Simulation summary

Formula & Case & Method & Remark & Ir 4f7/2 binding energy (referenced to the Fermi level, calibrated to one measured line) [eV] & Ir 4f7/2 core-level shift with respect to the substrate line [eV] \\
\hline
bare Ir(111) surface & surface Ir atom (bonded to 9 Ir, and to C and Co of the adsorbate; 0.1 Å above the adsorbate-free surface's top heavy atom) beside the adsorbed product of the step CCTBA → CO* + C11H10Co2O5* (CCTBA dissociates at its Co-C bond), 0.98 nm⁻² coverage & RPBE ΔSCF on r2SCAN+rVV10 geometries & its lab check passed, but had no case like this; the product may have lower forms & 60.40 & -0.40 \\